Computed values

Compound, Space group, System, Method, Remark, Result
"Sn-substituted Pca2₁ ZrO2, 6.25% of cation sites", -, "ε = 0% (biaxial), (001) film, Zr30Sn2O64 SQS supercell, uniform P reversal along the tetragonal-mediated path", DFT (PBEsol), the same calculation in r2SCAN+rVV10 missed its lab check; real films switch at far lower fields, "forward-switching intrinsic Ec, from the steepest gradient of the energy–polarization path 9.0 MV/cm; intrinsic coercive field from the maximum slope of the switching path, backward 10.5 MV/cm"
gas-phase ion-pair formation e⁻ + RuH(hfac)(CO)2 → RuH(CO)2⁺ + hfac⁻ + e⁻, -, hfac: hexafluoroacetylacetonato, r²SCAN-D4//ωB97X-D3(BJ), not checked against measurements, thermochemical onset at 0 K 8.34 eV
gaseous Ti(vinyl)(NMe2)3⁻, -, "doublet, anion of: tris(dimethylamido)(vinyl)titanium", ωB97X-D3(BJ), -, widest N–Ti–N angle 111 degrees
a single Co adatom on Ta(110) with Au in a quarter of its top layer, -, -, r²SCAN+rVV10, the added element's arrangement is assumed, "closest Ta separation at the energetically most favourable adsorption site 2.40 angstrom; adatom z coordinate at its ground-state site, with the clean surface's topmost atom at z = 0 1.49 angstrom; Bader partial charge at the energetically preferred site -0.36 e; magnitude of the adatom's Hirshfeld magnetic moment (spin only) at the lowest-energy site 1.76 μ_B"
gas-phase dissociation SiCl3(NHtBu) → SiCl3 + NHtBu, -, -, CCSD(T)//ωB97X-D3(BJ), not checked against measurements, bond cleavage energy at 0 K 4.55 eV
HfSi, "Pnma, #62", "one excess Hf atom, Si-site kick-out, with the displaced Si kept in the cell", LAK + defect scattering theory, "not checked against measurements; only the initial slope, as a whole at.% may add far less; less reliable, as a host atom has left its site; spin-orbit coupling would change it", isotropic average of the dilute-limit defect resistivity per at.% 123 μΩ cm per at.%
near-interfacial C_i defect in the SiO2-on-4H-SiC(1-100) structure, -, "1.0 Å past interface 1 into the amorphous SiO2, for q = +2 bound to 1 C + 1 O, for q = -2 bound to 1 O", hybrid DFT (HSE06), one site in one model; its rebonding leaves an atom further out short of a bond, "net spin moment, q = -2 0.00 μ_B; minimum bond length at the C atom (C–O bond), charge state -2 1.137 angstrom; IAO charge of the C atom, charge state -2 0.12 e"
"(2×1)-reconstructed Si(100) surface with one Si–OH and one Si–H per dimer, all Si–OH on the same side of the row", -, "N atom (in a molecule with no bond to the surface; bonded to C and N; accepting an H bond from O) of intact adsorbed 1,2,4-triazole, adsorption density 0.85 nm⁻²", HSE06 ΔSCF on r²SCAN+rVV10 geometries, "the surface is metastable, as it has a lower form", binding energy Eb of the nitrogen 1s level with respect to the vacuum level of the surface without adsorbates (calibrated to one measured line) 404.70 eV